| formula | space group | case | functional | remark | enthalpy of formation [eV per atom] |
|---|---|---|---|---|---|
| HfZr2STe5 | Cm | sheet, 1 layer | HSE06+D3(BJ) | doubtful: it includes the strain energy of another functional's geometry | -0.95 |
| TaS5 | P21/m | - | HSE06+D3(BJ) | doubtful: it includes the strain energy of another functional's geometry | -0.62 |
| Sc₂AlNbO₇ | #8 | - | r2SCAN+rVV10 | - | -3.44 |
| LiBa2Sr2Bi3O12 | Fmmm | - | DFT-HSE06 | - | -1.81 |
| Mg₁₃Mn | #12 | - | rMS-RPBEl | not the ground state; doubtful: it includes the strain energy of another functional's geometry | 0.05 |
| La2Pt2Au | P4/mbm | - | PET-OMAD-S (machine-learned potential) | - | -1.01 |
| LaBiO₂Se | #11 | - | DFT-HSE06 | - | -2.11 |
| Zr4N | Cmce | - | DFT-HSE06 | doubtful: it includes the strain energy of another functional's geometry | -0.83 |
| ScSn₂Ge | #63 | - | DFT-HSE06 | doubtful: it includes the strain energy of another functional's geometry | -0.26 |
| CsRbRuCl4Br2 | I-4m2 | - | MACE-MPA-0 (machine-learned potential) | - | -1.31 |
| Mg₃Y₃PtSi₂ | #189 | - | DFT-r2SCAN | - | -0.85 |
| Mg₅AgZn₂ | #140 | - | DFT-r2SCAN | - | -0.08 |